formula & system & theory & V–N interatomic distance (2 closest N neighbours) [Å] & stretching force constant between vanadium and each of its 2 nearest nitrogen atoms [eV/Å²] & V–N distance (3rd to 4th nearest N atoms) [Å] & V–N bond-stretching force constant k (3rd–4th closest N atoms) [eV/Å²] \\
\hline
β-trisilicon tetranitride & vanadium substituting for silicon, q = +1 & PBEsol & 1.80 & 20.2 & 1.81 & 18.6 \\